{"formula": "4H-SiC", "case": "complex of carbon on the silicon site and silicon-site magnesium, 4H structure, net charge 0, near-Cs geometry, strictly C1", "xc": "HSE06 at r²SCAN's lattice", "remark": "the ground state's spin is unsure", "bond length C-C (the shortest at the defect) [Å]": 1.417}